Crystal; Space group; System; Functional; Remark; Result; experimental value
zinc-blende-type ZnO alloyed with Na and Ga at cation fractions of 16.7% and 16.7%, respectively; -; no applied stress, one SQS realization with cell contents Zn32Na8Ga8O48; r2SCAN+rVV10; not checked against measurements; lattice parameter a 4.592 Å; -
GaN:Mg,Zr (8.33 and 8.33 cat%, respectively), layered hexagonal structure with the layers fixed flat; -; epitaxial constraint: wurtzite-phase (0001), biaxial strain +2%, single quasirandom configuration, Ga40Mg4Zr4N48; DFT-LDA; not checked against measurements; "lattice parameter a 3.271 Å; c lattice parameter 4.763 Å"; -
8-formula-unit perovskite BaTiO3 cell containing 1 Mg and 1 W in place of Ti atoms; -; most stable configuration found, fully relaxed, monoclinic Cm, pseudocubic a ≤ b ≤ c; GGA-PBEsol; not checked against measurements; "lattice parameter a 3.995 Å; b-axis length 3.995 Å; unit cell parameter c 4.026 Å; V per formula unit 64.25 Å^3; average bond angle at anions shared by neighboring octahedra 174.4 deg; largest absolute difference between a cell angle and 90° 0.1 deg"; -
niobium nitride; Fm-3m; hydrostatic pressure fixed at 4 GPa; RPBE; in r2SCAN the structure is unstable, or nearly so, even before it's strained; lattice parameter a 4.422 Å; NbN (cubic NbN III, Fm-3m) at ambient pressure: a = 4.389 Å (nitrogen-deficient, 11.8-12.4% N)
zinc-blende-type AlN alloyed with In and Gd at cation fractions of 8.33% and 8.33%, respectively; -; no applied stress, one SQS realization with cell contents Al40In4Gd4N48; DFT-LDA; not checked against measurements; lattice parameter a 4.463 Å; -
zinc-blende-type Al0.67Sc0.33N alloyed with Ca and Si at cation fractions of 8.33% and 8.33%, respectively; -; no applied stress, one SQS realization with cell contents Al24Sc16Si4Ca4N48; r2SCAN+rVV10; not checked against measurements; lattice parameter a 4.580 Å; -
GaN:Li,Si (4.17 and 8.33 cat%, respectively), layered hexagonal structure with the layers fixed flat; -; no applied stress, one SQS realization with cell contents Ga42Si4Li2N48; r²SCAN; not checked against measurements; "lattice parameter a 3.287 Å; c lattice parameter 4.681 Å"; -
layered hexagonal phase of AlN with zirconium on 6.25% of the cation sites and a compensating cation-vacancy concentration of 2.08% of those sites, constrained to stay flat; -; epitaxial constraint: wurtzite-phase (0001), biaxial strain 0%, single quasirandom configuration, Al44Zr3N48; DFT-LDA; not checked against measurements; "lattice parameter a 3.134 Å; c lattice parameter 4.386 Å"; -